Computed values

formula; space group; system; method; result
Sb₂Te₃; -; nanosheet; DFT-PBE; electron affinity χ 4.3 eV
LaTiNO₂; Pmma; -; RPBE; directionally averaged hole effective mass (harmonic mean) 0.463 m0